methylated amorphous SiO<sub>2</sub> with 2.8 × 10¹⁴ Si-CH<sub>3</sub>/cm² and 1.4 × 10¹⁴ OH/cm² (SiOCH model), bis(cyclopentadienyl)cobalt adsorbed, 1.45 nm² cell; r2SCAN+rVV10 (remark: not checked against measurements; one patch of a glass that a learned potential made; the slab may have a lower form); molecular adsorption energy (negative if bound) -0.69 eV
bare W(110) surface, HfCl4 adsorbed on a full inhibitor layer of 1-hexene (bound by BuCHCH2 → C6H11* + ½ H2; 3.4 per nm²), 1.48 nm² cell; rev-vdW-DF2//r2SCAN+rVV10 (remark: not checked against measurements); molecular adsorption energy (negative if bound) -0.45 eV